{"compound": "amorphous mixed oxide of indium, gallium and zinc in the atomic proportions 1:1:2", "system": "O atom (bonded to 1 In and 3 Zn; 3.73 Å from the defect) at interstitial H (charge +1; as a hydroxyl; nearest metals Zn at 2.3 Å, Zn at 2.5 Å, Ga at 2.5 Å, In at 2.9 Å and Ga at 3.0 Å)", "method": "LAK on r2SCAN geometries", "remark": "such values missed their lab check; a learned potential made the glass", "NQCC C_Q for ¹⁷O [MHz]": 2.06}
{"compound": "gas-phase ion-pair formation e⁻ + Si(CH2Ph)F3 → Si(CH2Ph)F2⁺ (rearranged) + F⁻ + e⁻", "method": "PBE0-D3(BJ)//ωB97X-D3(BJ)", "remark": "not checked against measurements", "thermodynamic threshold energy at 0 K [eV]": 10.29}
{"compound": "ALD surface step MoOCl4* + Zn* → MoOCl3* + ZnCl* on Mo(110) with 14.3 nm⁻² of preadsorbed Zn", "system": "periodic surface cell of 1.12 square nanometres", "method": "harmonic transition-state theory on r2SCAN+rVV10//rev-vdW-DF2", "remark": "the same calculation in rev-vdW-DF2 missed its lab check on clean surfaces' barriers; the barrier may be too low, as DFT didn't follow the whole path; DFT didn't follow the whole path; may be too fast, as any rise to the separated fragments isn't counted", "log10 of the forward rate constant in s⁻¹ at 200 °C, per site at unit coverages": 10.2, "log10 of the forward rate constant in s⁻¹ at 300 °C, per site at unit coverages": 10.7, "log10 of the forward rate constant in s⁻¹ at 400 °C, per site at unit coverages": 11.0}
{"compound": "aqueous equilibrium [AsO2(OH)2]⁻ + C3H4O4 ⇌ [As(C3H2O4)(OH)4]⁻", "system": "ligand, in any protonation state: malonate", "method": "PBE0-D3(BJ)/SMD//B3LYP-D4 with no outer waters", "remark": "not checked against measurements, and ωB97M-V/SMD's mean absolute error on binding constants is 8.1 log units", "log K at 25 °C": -2.1}
{"compound": "Hf5Si4", "space_group": "P4_12_12", "method": "optB88-vdW//rev-vdW-DF2", "heat of formation at 298 K from harmonic phonons [eV atom⁻¹]": -0.727}
{"compound": "loss of a C atom from CCN* to the Co/Si-terminated CoSi(100) surface, leaving CN* + C*", "method": "harmonic transition-state theory on RPBE//rev-vdW-DF2", "remark": "the surface itself rearranges", "log10(k_rev/s⁻¹) at 300 °C, per site at unit coverages": 6.4}
{"compound": "clean (100) surface of TiN", "system": "reaction [C5H7O2]* + Mo(MeCp)(CO)2(NO) → [C5H7O2]Mo(MeCp)(CO)(NO)* + CO (Mo(MeCp)(CO)2(NO) = dicarbonyl(methylcyclopentadienyl)(nitrosyl)molybdenum) at a full inhibitor layer of acetylacetone (enol) (bound by Hacac → C5H7O2* + ½ H2; 3.4 per nm²), less one molecule per cell,, 1.78 nm² periodic slab model", "method": "r2SCAN+rVV10", "remark": "not checked against measurements; other bonds change too", "reaction energy from the separated reactants to the adsorbed products [eV]": 0.93, "ΔE, separated reactants → separated products [eV]": 1.06}
{"compound": "gaseous MoHF2⁺", "system": "triplet, cation of: difluorohydridomolybdenum", "method": "ωB97M-V//ωB97X-D3(BJ)", "remark": "the singlet is spin-contaminated, so the true gap may differ much", "ΔE(triplet → singlet) excluding zero-point energy [eV]": 0.24}
{"compound": "reaction of HF with GeH3–SnH3 (model compound for GeSn) that cleaves the Ge–Sn linkage in aqueous solution", "system": "3 additional explicit water molecules, 1 M etchant, direct pathway without adduct formation", "method": "r2SCAN-D4/SMD//B3LYP-D4", "remark": "this method missed its lab check; the change with temperature is unreliable", "log₁₀(k_TST/s⁻¹) per bond (80 °C, [etchant] = 1 M)": -8.0}
{"compound": "bare AlN(10-10)", "system": "C atom (in C2H5S; bonded to 3 H and C) of reacted EtSH (split into C2H5S (on Al) and H (on N)), coverage 1.08 per nm²", "method": "PBEsol ΔSCF on r2SCAN+rVV10 geometries", "remark": "not checked against measurements; other products may be lower", "C 1s core-level shift (CLS) with respect to carbon bonded to 3 H and one C in the free ethanethiol molecule [eV]": -1.31}
{"compound": "amorphous mixed oxide of indium, gallium and zinc in the atomic proportions 2:1:3", "system": "O atom (bonded to 2 Ga and 2 Zn; 3.50 Å from the defect) at an O vacancy (charge +2; the missing O was bonded to 1 In, 1 Ga and 2 Zn; nearest metals Zn at 1.8 Å, In at 2.1 Å, Zn at 2.5 Å, Ga at 2.7 Å and Zn at 3.1 Å)", "method": "r²SCAN", "remark": "not checked against measurements; a learned potential made the glass; includes a lasting rearrangement of the glass; without the cell's charged background, about 0.2 eV higher per unit of positive charge; with the core hole its sign may differ", "O 1s BE shift (initial state only) vs. mean O BE of the defect-free film [eV]": 0.72, "initial-state O 1s core-level binding energy shift relative to the same atom in the defect-free structure [eV]": 0.29}
{"compound": "hydrogenated amorphous silicon carbon nitride (SiCN:H) with 21 at.% H (model composition Si46N32C26H28)", "system": "one Ne atom, migration bottleneck in a single cell, within a ring of 11 Si, 5 C and 6 N, nearest atom of the unperturbed glass 1.83 Å from the center, Ne–H the shortest contact at 1.97 Å", "method": "rev-vdW-DF2 on r2SCAN+rVV10 geometries", "remark": "not checked against measurements; the glass is a bond-switching model", "E_a for permeation (highest transition state on the easiest route through the glass vs. the free gas) [eV]": 0.35, "activation energy for diffusion, from the most stable site to the top of the easiest path through the glass [eV]": 0.45}